{"formula": "Ba₃AgBi₄O₁₂ (barium silver bismuth oxide)", "sg": "I4/mmm", "xc": "r2SCAN", "formation energy [eV/atom]": -1.65}
{"formula": "Cs-Au-Zn compound CsAuZn₂", "sg": "R3m", "xc": "r2SCAN", "density [g/cm³]": 6.51, "energy above competing phases [meV/atom]": -29, "cohesive energy [eV/atom]": 1.98, "states at Fermi level [per eV per atom]": 0.35}
{"formula": "TiNb₂O₆ (titanium niobium oxide)", "sg": "P4₂/mnm", "xc": "r2SCAN", "computed band gap [eV]": 0.00}
{"formula": "NaLaZr2N4", "sg": "R-3m", "case": "temperature: 300, bands: hse06, carriers: electrons, doping: 19", "xc": "perturbation theory (r2SCAN)", "electronic permittivity, as AMSET was given it": 8.0}
{"formula": "scandium aluminate", "sg": "Pbcn", "xc": "r2SCAN", "shear modulus [GPa]": 66, "Young's modulus [GPa]": 172, "experiment": "ScAlO3 (perovskite, Pnma): shear modulus 140 GPa (isotropic aggregate value)"}
{"formula": "ZrMo₈O₂₆ (zirconium molybdenum oxide)", "sg": "P1̄", "xc": "an optimally tuned hybrid (PBE-based, with a spin-orbit correction)", "computed excess of the least direct gap over the band gap, by the optimally tuned hybrid [eV]": 0.00}
{"formula": "chalcopyrite MgSnAs2", "sg": "I-42d", "xc": "HSE06", "computed least direct gap [eV]": 1.25, "density [g/cm³]": 4.40, "energy above competing phases [meV/atom]": -38}
{"formula": "B6 Cr1 Li2 Mg1 P12 Re2", "sg": "Cm", "case": "temperature: 300", "xc": "Boltzmann equation in r2SCAN", "ratio of the lattice thermal conductivity in r2SCAN at 300 K in the best direction to that in the worst": 6.6, "mean width of the phonons, as a share of their frequency, in r2SCAN at 300 K [%]": 0.6, "share of the lattice thermal conductivity that is tunnelling between modes at 300 K by the Boltzmann equation in r2SCAN [%]": 3.31}
{"formula": "α-aluminum sulfide", "xc": "r2SCAN", "lattice thermal conductivity along a at 300 K by the Boltzmann equation in r2SCAN [W/(m K)]": 8.17, "lattice thermal conductivity along b at 300 K by the Boltzmann equation in r2SCAN [W/(m K)]": 8.17, "lattice thermal conductivity along c at 300 K by the Boltzmann equation in r2SCAN [W/(m K)]": 6.87, "free path beyond which half of the heat is carried at 300 K by the Boltzmann equation in r2SCAN [nm]": 104.7, "mean lattice thermal conductivity with one isotope of each element at 300 K by the Boltzmann equation in r2SCAN [W/(m K)]": 7.86, "share of the heat-carrying phonons' scattering that is by four-phonon collisions at 300 K by the Boltzmann equation in r2SCAN [%]": 9.1}
{"formula": "Cu1 Ir3 Na1 Sb2 Sn2 Ta3", "sg": "R3m", "case": "temperature: 300", "xc": "HSE06", "lattice thermal conductivity in its best direction at 300 K by the Boltzmann equation in HSE06 [W/(m K)]": 9.43, "mean lattice thermal conductivity with one isotope of each element at 300 K by the Boltzmann equation in HSE06 [W/(m K)]": 7.25, "share of the heat-carrying phonons' scattering that is by four-phonon collisions at 300 K by the Boltzmann equation in HSE06 [%]": 4.0, "free path beyond which half of the heat is carried at 300 K by the Boltzmann equation in HSE06 [nm]": 35.4, "lattice thermal conductivity along a at 300 K by the Boltzmann equation in HSE06 [W/(m K)]": 9.43, "lattice thermal conductivity along b at 300 K by the Boltzmann equation in HSE06 [W/(m K)]": 9.43}
{"formula": "Cs3Ag2", "sg": "C2/m", "case": "spin-orbit: if heavy", "xc": "linear response in r2SCAN", "electron-phonon coupling λ in r2SCAN, with any correction for spin-orbit coupling": 0.16}
{"formula": "ZnBe₂Te₃ (zinc beryllium telluride)", "sg": "Cc", "xc": "r2SCAN", "bulk modulus [GPa]": 56}
{"formula": "Sr₆ZrO₈ (strontium zirconium oxide)", "sg": "Fm3̄m", "xc": "r2SCAN", "volume [Å³/atom]": 17.4}
{"formula": "GaAl₃O₆ (gallium aluminum oxide)", "sg": "P1̄", "xc": "r2SCAN", "volume [Å³/atom]": 9.6}
{"formula": "Nb3 Sb2 Te5", "sg": "I4̄3m", "case": "temperature: 600, bands: hse06, carriers: holes, doping: 19", "xc": "perturbation theory (r2SCAN)", "electronic permittivity, as AMSET was given it": 21.5}
{"formula": "In₃O (indium oxide)", "sg": "P3̄m1", "xc": "r2SCAN", "shear modulus [GPa]": 14, "Young's modulus [GPa]": 40}
{"formula": "beryllium nitride", "sg": "P6₃/mmc", "case": "temperature: 300, grain: 20", "xc": "Boltzmann equation in PET-MAD, on a structure that the potential relaxed and DFT didn't", "share of the lattice thermal conductivity that is tunnelling between modes at 300 K by the Boltzmann equation in a learned potential [%]": 5.00, "share of the heat-carrying phonons' scattering that is by four-phonon collisions at 300 K by the Boltzmann equation in a learned potential [%]": 5.0, "free path beyond which half of the heat is carried at 300 K by the Boltzmann equation in a learned potential [nm]": 14.0, "lattice thermal conductivity along a at 300 K by the Boltzmann equation in a learned potential [W/(m K)]": 18.65, "lattice thermal conductivity along b at 300 K by the Boltzmann equation in a learned potential [W/(m K)]": 18.65, "lattice thermal conductivity along c at 300 K by the Boltzmann equation in a learned potential [W/(m K)]": 20.94}
{"formula": "Ni₂CrMoO₈ (nickel chromium molybdenum oxide)", "sg": "Amm2", "xc": "r2SCAN", "bulk modulus [GPa]": 81}
{"formula": "TiOsIr2", "sg": "P4/mmm", "case": "(110) surface", "xc": "r2SCAN", "work function [eV]": 4.52}
{"formula": "CaY3Te3I2", "sg": "P3m1", "xc": "r2SCAN+rVV10", "least plasma energy over polarisations [eV]": 0.19, "ratio of the second-greatest to the greatest of the three principal plasma energies": 1, "share of sunlight that a flat surface absorbs [%]": 53, "transmittance of daylight through a film 200 nm thick [%]": 10, "plasmonic quality −ε1/ε2 at 555 nm": 0.00, "reflectance at 555 nm [%]": 7}
{"formula": "Be1 Ga4 Mg1 Mn2 Mo3 O16", "sg": "P3m1", "case": "temperature: 300", "xc": "Boltzmann equation in r2SCAN", "mean width of the phonons, as a share of their frequency, at 300 K by the Boltzmann equation in r2SCAN [%]": 1.38, "share of the lattice thermal conductivity that is tunnelling between modes at 300 K by the Boltzmann equation in r2SCAN [%]": 3.81}
{"formula": "sinoite (disilicon dinitride oxide)", "xc": "HSE06", "lattice thermal conductivity in its best direction at 300 K by the Boltzmann equation in HSE06 [W/(m K)]": 99.00, "rise in the lattice thermal conductivity in HSE06 at 300 K with one isotope of each element [%]": 1.6}
{"formula": "FeAl₄N₅ (iron aluminum nitride)", "sg": "I4̄", "case": "temperature: 300", "xc": "r2SCAN", "remark": "without scattering by spins", "lattice thermal conductivity in its best direction at 300 K by the Boltzmann equation in r2SCAN [W/(m K)]": 114.98, "mean lattice thermal conductivity with one isotope of each element at 300 K by the Boltzmann equation in r2SCAN [W/(m K)]": 115.87, "lattice thermal conductivity along a at 300 K by the Boltzmann equation in r2SCAN [W/(m K)]": 114.98, "lattice thermal conductivity along b at 300 K by the Boltzmann equation in r2SCAN [W/(m K)]": 114.98, "lattice thermal conductivity along c at 300 K by the Boltzmann equation in r2SCAN [W/(m K)]": 112.45}
{"formula": "Cu3 Ga3 Ge4 Hg2 Te16", "sg": "P2", "xc": "HSE06", "formation energy [eV/atom]": -0.24}